r2SCAN on r2SCAN+rVV10 geometries run on Ir(111), with a quarter layer of O in fcc hollows (2×2), surface Ir atom (bonded to H, O and 9 Ir; 1.2 Å below the adsorbate-free surface's top heavy atom; one of 2 alike) beside reacted SiH4 (split into SiH2 (on Ir and O) and 2 × H (on Ir)), coverage 0.98 per nm² (remark: other products may be lower) finished: Bader charge on Ir in the ground state = 0.24 e, Bader charge on Ir in the core-hole state, including the charge of the hole = 0.08 e